Simulation summary

NbNiGe [Pnma] by GGA-PBEsol => density of electronic states g(E) within roughly 0.4 eV on either side of the Fermi level 0.618 states/eV per atom
Ba2MgAl7 [P-4m2], neutral Ba vacancy, 30-atom cell by GGA-PBEsol => density of electronic states g(E) within roughly 0.4 eV on either side of the Fermi level 0.355 states/eV per atom
orthorhombic O3 V1 Zn1 (100) [Pnma, #62], slab thickness = 7.7 Å by HSE => valence band maximum below the vacuum level 6.18 eV
fluorite-type PtSn2 [Fm-3m, #225] by DFT-LDA => density of electronic states g(E) within roughly 0.4 eV on either side of the Fermi level 0.379 states/eV per atom